r2SCAN predicts that hexagonal Rh1 Sc1 Sn1 [P6$_{3}$/mmc, #194] has a mean Bader effective charge Q$_{B}$ of Sc of 1.53 e, a mean Bader effective charge Q$_{B}$ of Rh of -1.33 e and a mean Bader effective charge Q$_{B}$ of Sn of -0.20 e. r2SCAN gives hexagonal Ge1 Li1 Zn1 [P$\bar{6}$m2, #187] a mean Bader effective charge Q$_{B}$ of Li of 0.88 e, a mean Bader effective charge Q$_{B}$ of Zn of 0.01 e and a mean Bader effective charge Q$_{B}$ of Ge of -0.89 e. r2SCAN predicts that tetragonal Ba2 Cu1 Pt4 Sn3 [P$\bar{4}$m2, #115] has a mean Bader effective charge Q$_{B}$ of Ba of 1.32 e, a mean Bader effective charge Q$_{B}$ of Pt of -1.11 e, a mean Bader effective charge Q$_{B}$ of Cu of 0.13 e and a mean Bader effective charge Q$_{B}$ of Sn of 0.55 e. r2SCAN predicts that tetragonal B1 Ba1 Ir2 Zn2 [P4/mmm, #123] has a mean Bader effective charge Q$_{B}$ of Ba of 1.22 e, a mean Bader effective charge Q$_{B}$ of Ir of -0.67 e, a mean Bader effective charge Q$_{B}$ of Zn of 0.09 e and a mean Bader effective charge Q$_{B}$ of B of -0.07 e. r2SCAN predicts that Ba2Zn3Al5 [P-4m2] has a mean Bader effective charge Q$_{B}$ of Ba of 1.15 e, a mean Bader effective charge Q$_{B}$ of Zn of -0.61 e and a mean Bader effective charge Q$_{B}$ of Al of -0.10 e. r²SCAN+rVV10 gives monoclinic Ag3 Br6 Cl2 Re1 [C2/m, #12] a mean Bader effective charge Q$_{B}$ of Ag of 0.64 e, a mean Bader effective charge Q$_{B}$ of Re of 1.50 e, a mean Bader effective charge Q$_{B}$ of Br of -0.40 e and a mean Bader effective charge Q$_{B}$ of Cl of -0.51 e. r2SCAN gives Ca2Cu2Ga [Immm] a mean Bader effective charge Q$_{B}$ of Ca of 1.32 e, a mean Bader effective charge Q$_{B}$ of Cu of -0.84 e and a mean Bader effective charge Q$_{B}$ of Ga of -0.96 e. r2SCAN predicts that Na5Co2S5 [I4mm] has a mean Bader effective charge Q$_{B}$ of Na of 0.85 e, a mean Bader effective charge Q$_{B}$ of Co of 0.87 e and a mean Bader effective charge Q$_{B}$ of S of -1.20 e. r2SCAN gives hexagonal P1 Pd1 Sr1 [P6$_{3}$/mmc, #194] a mean Bader effective charge Q$_{B}$ of Sr of 1.44 e, a mean Bader effective charge Q$_{B}$ of Pd of -0.54 e and a mean Bader effective charge Q$_{B}$ of P of -0.90 e. r2SCAN gives monoclinic Nd2 O7 Si2 [P2$_{1}$/c, #14] a mean Bader effective charge Q$_{B}$ of Nd of 2.31 e, a mean Bader effective charge Q$_{B}$ of Si of 3.31 e and a mean Bader effective charge Q$_{B}$ of O of -1.60 e. r²SCAN+rVV10 gives monoclinic Ge3 I2 Se2 [C2/m, #12] a mean Bader effective charge Q$_{B}$ of Ge of 0.73 e, a mean Bader effective charge Q$_{B}$ of Se of -0.71 e and a mean Bader effective charge Q$_{B}$ of I of -0.38 e. r2SCAN predicts that orthorhombic Ni3 Ru1 V4 Zr4 [Amm2, #38] has a mean Bader effective charge Q$_{B}$ of Zr of 1.22 e, a mean Bader effective charge Q$_{B}$ of V of 0.10 e, a mean Bader effective charge Q$_{B}$ of Ni of -1.01 e and a mean Bader effective charge Q$_{B}$ of Ru of -2.25 e. r2SCAN gives cubic In2 O1 Y6 [Fm$\bar{3}$m, #225] a mean Bader effective charge Q$_{B}$ of Y of 1.13 e, a mean Bader effective charge Q$_{B}$ of In of -2.36 e and a mean Bader effective charge Q$_{B}$ of O of -1.61 e. r2SCAN predicts that tetragonal Ge2 La1 Mn1 Nb1 [I$\bar{4}$m2, #119] has a mean Bader effective charge Q$_{B}$ of La of 1.50 e, a mean Bader effective charge Q$_{B}$ of Nb of 0.72 e, a mean Bader effective charge Q$_{B}$ of Mn of 0.29 e and a mean Bader effective charge Q$_{B}$ of Ge of -1.25 e. r²SCAN+U predicts that monoclinic O2 Sb1 V1 [C2/m, #12] has a mean Bader effective charge Q$_{B}$ of V of 1.88 e, a mean Bader effective charge Q$_{B}$ of Sb of 0.75 e and a mean Bader effective charge Q$_{B}$ of O of -1.31 e. r2SCAN predicts that LiAlCl4 [P21/c] has a mean Bader effective charge Q$_{B}$ of Li of 0.92 e, a mean Bader effective charge Q$_{B}$ of Al of 2.46 e and a mean Bader effective charge Q$_{B}$ of Cl of -0.85 e. r2SCAN gives hexagonal Er1 In1 Ni1 [P$\bar{6}$2m, #189] a mean Bader effective charge Q$_{B}$ of Er of 1.49 e, a mean Bader effective charge Q$_{B}$ of Ni of -1.11 e and a mean Bader effective charge Q$_{B}$ of In of -0.38 e. r2SCAN gives tetragonal Au1 Ni1 Zr4 [P4/mcc, #124] a mean Bader effective charge Q$_{B}$ of Zr of 0.81 e, a mean Bader effective charge Q$_{B}$ of Ni of -1.66 e and a mean Bader effective charge Q$_{B}$ of Au of -1.58 e. r2SCAN gives tetragonal Mg2 Mo1 Pt9 [P4/mmm, #123] a mean Bader effective charge Q$_{B}$ of Mg of 1.66 e, a mean Bader effective charge Q$_{B}$ of Mo of 1.30 e and a mean Bader effective charge Q$_{B}$ of Pt of -0.51 e. r2SCAN predicts that trigonal Cu2 K1 P2 Sc1 [P$\bar{3}$m1, #164] has a mean Bader effective charge Q$_{B}$ of K of 0.76 e, a mean Bader effective charge Q$_{B}$ of Sc of 1.69 e, a mean Bader effective charge Q$_{B}$ of Cu of -0.02 e and a mean Bader effective charge Q$_{B}$ of P of -1.21 e. r²SCAN+U+rVV10 predicts that cubic Cl6 Cs2 Fe1 K1 [Fm$\bar{3}$m, #225] has a mean Bader effective charge Q$_{B}$ of Cs of 0.89 e, a mean Bader effective charge Q$_{B}$ of K of 0.84 e, a mean Bader effective charge Q$_{B}$ of Fe of 1.72 e and a mean Bader effective charge Q$_{B}$ of Cl of -0.72 e. r2SCAN gives hexagonal C1 Pb1 Ti2 [P6$_{3}$/mmc, #194] a mean Bader effective charge Q$_{B}$ of Ti of 1.49 e, a mean Bader effective charge Q$_{B}$ of Pb of -0.82 e and a mean Bader effective charge Q$_{B}$ of C of -2.16 e. r2SCAN gives MgSbF5 [P21/c] a mean Bader effective charge Q$_{B}$ of Mg of 1.80 e, a mean Bader effective charge Q$_{B}$ of Sb of 2.28 e and a mean Bader effective charge Q$_{B}$ of F of -0.82 e. r2SCAN gives orthorhombic Ga1 Ni3 Y4 [Pmm2, #25] a mean Bader effective charge Q$_{B}$ of Y of 1.49 e, a mean Bader effective charge Q$_{B}$ of Ni of -1.51 e and a mean Bader effective charge Q$_{B}$ of Ga of -1.44 e.